Formula	Symmetry	Method	Remark	Bulk/shear modulus ratio	Longitudinal wave velocity [km/s]	Transverse sound velocity [km/s]	Average sound velocity [km/s]	Debye temperature [K]	Minimum phonon thermal conductivity [W/m-K]
Au1 Co1 Ta1	Cmcm	r²SCAN	metallic, and in good metals electrons carry most of the heat	2.63	4.29	2.16	2.42	290	0.78